According to DD-RSH-CAM, a Ni-on-In substitution in ordered In₀.₁₂₅Al₀.₈₇₅N in Cm (alloy with ordered site occupancies) has a shortest Ni–N bond length, q = +1 of 1.88 Å, a Ni displacement from the ideal lattice site, charge state +1 of 0.04 Å, a shortest Ni–N bond length, q = 0 of 1.91 Å, a Ni displacement from the ideal lattice site, charge state 0 of 0.02 Å, a shortest Ni–N bond length, q = -1 of 2.01 Å and a Ni displacement from the ideal lattice site, charge state -1 of 0.02 Å.